Simulation summary

Task: estimate the HSE result for the (1 1 0) surface of barium chromium fluoride BaCrF5 (P212121) (outermost layer half a plane of F, subsurface half a plane of F and F, from the bulk band edges).
Answer: ionization potential 8.5 eV

Q: What does r2SCAN+rVV10 give for the (1 0 0) surface of CsOH·3H2O (P21/c) (outermost layer Cs, subsurface O, from the bulk band edges)?
A: The ionization potential is 5.8 eV.